Simulation summary

Sc4PdGa3 (Pmm2), neutral Pd vacancy, 32-atom cell
functional: r2SCAN
mean outward relaxation of the nearest neighbours around the defect: 0.003 angstrom
largest atomic shift in the host crystal: 0.073 angstrom

Ba3Ru2ZnO9 (P-3m1), neutral Ru vacancy, 30-atom cell
functional: r2SCAN
mean outward relaxation of the nearest neighbours around the defect: 0.194 angstrom
largest atomic shift in the host crystal: 0.230 angstrom